Computed values

r2SCAN+rVV10 gives Sn(NMe2)4 adsorbed on bare α-quartz SiO2(0001), closed by siloxane bridges (coverage 0.70 per nm², intact) a deformation energy of the surface of 0.03 eV, a deformation energy of the adsorbate of 0.16 eV, an interaction energy of the deformed adsorbate and surface of -0.88 eV and a nonlocal dispersion term of the adsorption energy of -0.57 eV.
r2SCAN+rVV10 predicts that C2H2 adsorbed on fluorinated monoclinic HfO2(-111), with 18.3 F per nm² (coverage 0.76 per nm², intact) (remark: the surface is metastable, as it has a lower form) has a deformation energy of the surface of 0.11 eV, a deformation energy of the adsorbate of 0.00 eV, an interaction energy of the deformed adsorbate and surface of -0.50 eV, a nonlocal dispersion term of the adsorption energy of -0.19 eV, a zero-point energy change on adsorption of 0.04 eV and a highest harmonic wavenumber of the adsorbate of 3474 cm-1.
r2SCAN+rVV10 predicts that ZnMe2 adsorbed on bare anatase TiO2(101) (coverage 0.86 per nm², intact) has a deformation energy of the surface of 0.12 eV, a deformation energy of the adsorbate of 0.15 eV, an interaction energy of the deformed adsorbate and surface of -1.11 eV and a nonlocal dispersion term of the adsorption energy of -0.35 eV.
r2SCAN+rVV10 predicts that NMe3 adsorbed on bare Si(100), with buckled dimers (p(2×2)) (coverage 0.85 per nm², intact) has a deformation energy of the surface of 0.32 eV, a deformation energy of the adsorbate of 0.09 eV, an interaction energy of the deformed adsorbate and surface of -2.29 eV and a nonlocal dispersion term of the adsorption energy of -0.33 eV.
r2SCAN+rVV10 predicts that GeH4 on NH-terminated TiN(111), with 1 ML NH in the next-layer N sites (coverage 1.08 per nm², intact) (remark: an idealized termination) has a deformation energy of the surface of 0.00 eV, a deformation energy of the adsorbate of 0.00 eV, an interaction energy of the deformed adsorbate and surface of -0.22 eV, a nonlocal dispersion term of the adsorption energy of -0.16 eV, a zero-point energy change on adsorption of 0.02 eV and a highest harmonic wavenumber of the adsorbate of 2163 cm-1.
r2SCAN+rVV10 predicts that AlCl3 on clean Cu(111) (coverage 1.14 per nm², intact) has a deformation energy of the surface of 0.05 eV, a deformation energy of the adsorbate of 1.00 eV, an interaction energy of the deformed adsorbate and surface of -2.67 eV, a nonlocal dispersion term of the adsorption energy of -0.47 eV, a zero-point energy change on adsorption of 0.00 eV and a highest harmonic wavenumber of the adsorbate of 521 cm-1.
r2SCAN+rVV10 gives (di-sec-butylamino)silane adsorbed on hydroxylated α-Al2O3(0001), with 15.3 bridging OH per nm² (coverage 0.73 per nm², intact) a deformation energy of the surface of 0.01 eV, a deformation energy of the adsorbate of 0.03 eV, an interaction energy of the deformed adsorbate and surface of -0.86 eV and a nonlocal dispersion term of the adsorption energy of -0.54 eV.
r2SCAN+rVV10 predicts that Hf(OMe)4 adsorbed on amorphous Si3N4 with 4.3 NH2 and 4.3 NH per nm² (coverage 0.86 per nm², intact) (remark: one small patch, and a learned potential made the glass; the surface is metastable, as it has a lower form) has a deformation energy of the surface of 1.48 eV, a deformation energy of the adsorbate of 2.35 eV, an interaction energy of the deformed adsorbate and surface of -6.08 eV and a nonlocal dispersion term of the adsorption energy of -0.74 eV.